First-principles data

At the DFT (r2SCAN) level, a S-on-O substitution paired with a W-on-Hf substitution in monoclinic hafnium(IV) oxide [P2_1/c, #14] (charge +2, on the O site with 3 Hf at 2.04 to 2.14 Å, atom: Hf with 6 O at 2.03 to 2.26 Å and 1 S at 2.58 Å, 2.6 Å from the defect) shows a ground-state partial charge on hafnium from Bader analysis of 2.60 e and a Hf Bader charge variation ΔQ with respect to the perfect lattice of -0.05 e.
According to DFT (r2SCAN), a Hf-on-Al substitution paired with a vacant O site in α-aluminum(III) oxide (charge -3, atom: Hf with 5 O at 2.10 to 2.35 Å and 3 Al at 2.51 to 2.56 Å, part of the defect) has a ground-state partial charge on hafnium from Bader analysis of 1.18 e.
At the DFT (r2SCAN) level, cleavage through a sheet of Hf on Cu sites in the (100) plane of copper [Fm-3m, #225] (1 Hf per 4 primitive in-plane unit cells (planar density 3.92 × 10¹⁴ cm⁻²), electrically neutral cell, cleaved between layers initially 1.79 Å apart, Hf on the relaxed fracture surface) shows a q_Bader(Hf) of 1.41 e, a shortest hafnium-copper distance of 2.567 Å and a Hf height above the topmost host atom of 0.30 Å.
At the r2SCAN on r2SCAN+rVV10 geometries level, a Hf atom (bonded to 4 Cl, and to C of the surface) of intact adsorbed HfCl4 on clean diamond(100)-(2×1) surface with symmetric dimers (θ = 0.99 nm⁻²) (remark: a lower magnetic state wasn't used; less sure, as electrons probably drifted into a level that the hole pulls down) shows a q_Bader(Hf) with the core hole (hole charge included) of 2.23 e and a Bader electrons gained by the adsorbate upon core-hole creation (overestimates the charge transfer) of 0.44.
At the r2SCAN on r2SCAN+rVV10 geometries level, a Hf atom (in C8H25HfN4; bonded to 4 N, and to 2 O of the surface) of reacted Hf(NMe2)4 (turned into C8H25HfN4 (with H from the slab, on In and O)) on hydroxylated (111)-oriented slab of bixbyite In2O3 with 3.4 bridged OH groups per nm² (θ = 0.56 nm⁻²) (remark: other products may be lower) shows an initial-state Bader charge of Hf (no core hole) of 2.51 e, a q_Bader(Hf) with the core hole (hole charge included) of 2.53 e and a Bader electrons gained by the adsorbate upon core-hole creation (overestimates the charge transfer) of 0.32.
At the DFT (r2SCAN) level, vacancy-mediated Hf diffusion in molybdenum monophosphide [P-6m2, #187] (occupying the Mo lattice site, associated with a missing Mo atom) (remark: a structure wasn't relaxed in its final electronic state) shows a QTAIM charge of Hf in the ground-state configuration of 1.66 e, a m_Hf, lowest-energy state of 0 Bohr magnetons, a relaxation volume in the lowest-energy state of 4.0 Å³, a minimum Hf-P distance in the ground state of 2.52 Å and a minimum Hf-Mo distance in the ground state of 3.20 Å.
According to r2SCAN on r2SCAN+rVV10 geometries, a Hf atom (bonded to 4 N) of intact adsorbed Hf(NEtMe)4 on bare W(110) (coverage 0.67 per nm²) has an initial-state Bader charge of Hf (no core hole) of 2.15 e, a q_Bader(Hf) with the core hole (hole charge included) of 1.86 e and a Bader electrons gained by the adsorbate upon core-hole creation (overestimates the charge transfer) of 1.05.
According to DFT (r2SCAN), an extra Hf atom in amorphous Ni60Nb40 (relaxed from the largest voids, mean over sites) (remark: a learned potential made the glass) has a Bader charge of Hf at rest of 1.36 e, a Hf Bader volume at the local minimum of 13.5 Å³, a magnetic moment of Hf at its equilibrium site of 0 Bohr magnetons and a d_NN of Hf at its relaxed site of 2.52 Å.
At the DFT (r2SCAN) level, a F-on-O substitution paired with a La-on-Zr substitution in hafnium zirconate [Pc, #7] (polar orthorhombic phase, Hf and Zr in alternate (001) planes, charge 0, on the O site with 2 Zr at 2.04 to 2.16 Å and 1 Hf at 2.13 Å, atom: Hf with 6 O at 2.04 to 2.29 Å and 1 F at 2.11 Å, 2.1 Å from the defect) shows a ground-state partial charge on hafnium from Bader analysis of 2.65 e and a Hf Bader charge variation ΔQ with respect to the perfect lattice of -0.01 e.
According to DFT (r2SCAN), Hf on Al's site next to O on N's site in wurtzite AlN [P63mc] (charge -2, atom: Hf with 1 O at 2.09 Å and 3 N at 2.12 to 2.15 Å, part of the defect) has a ground-state partial charge on hafnium from Bader analysis of 1.32 e.